First-principles data

According to DFT-LDA, RhAgS₂ [R3̄m] (remark: doubtful: it includes the strain energy of another functional's geometry) has an E_f of -0.43 eV atom⁻¹.

According to r2SCAN meta-GGA, Ba2CaPb3S6 [C2/m] has an E_f of -1.54 eV atom⁻¹.

According to r2SCAN meta-GGA, ordered Hf₀.₅Zr₀.₅PdCuAl [P4̄m2] has an E_f of -0.62 eV atom⁻¹.

According to DFT-LDA, ordered Mg₀.₂Cd₀.₈S₀.₄Te₀.₆ [R3m] has an E_f of -0.55 eV atom⁻¹.